| crystal | case | method | length of the Si–Ge bond to the leaving group [Å] | unsigned wavenumber of the imaginary mode [cm⁻¹] |
|---|---|---|---|---|
| fourth transition state in the aqueous cleavage of the Si-Ge bond of SiH-Ge at a corner of a ten-atom cage cut from silicon and capped with H, as on a (111) face, with Si elsewhere (a cluster model of SiGe) by F⁻ | 3 further explicit waters, etchant at 1 mol/L, associative path; at this point: H transfer | B3LYP-D4/C-PCM | 4.302 | 1344 |